Computed values

| crystal | system | functional | remark | result |
|---|---|---|---|---|
| gas-phase ligand-exchange reaction Ir(acac)(1,5-cod) + BCl3 → Ir(1,5-cod)Cl + BCl2OC(CH3)(CHC(CH3)(O)) | acac: acetylacetonate, cod: 1,5-cyclooctadiene | ωB97X-D3(BJ) | - | Ir-Cl distance (new bond in the first product) 2.29 Å; Ir-Cl Mayer bond order (new bond in the first product) 0.84; Hirshfeld charge on the Ir in the first product 0.24 e; B-O distance (new bond in the second product) 1.50 Å; B-O Mayer bond order (new bond in the second product) 1.82; Hirshfeld charge on the B in the second product 0.14 e |
| zircon-type hafnium silicate | phosphorus replacing silicon paired with hydrogen in an interstitial position, charge -1, spin 1/2, about C1 symmetry, nucleus: O with 1 P at 1.70 Å and 2 Hf at 2.10 to 2.11 Å, 1.7 Å from the atom with the most spin | PBEsol on HSE06 geometries | this charge is never the stable one | isotropic ¹⁷O hyperfine coupling a -24.4 MHz; axial ¹⁷O hyperfine coupling b (A∥ = a + 2b) -9.15 MHz; quadrupole coupling eQVzz/h of ¹⁷O -3.41 MHz; net spin on the atom (in its Voronoi cell) 0.066 electrons |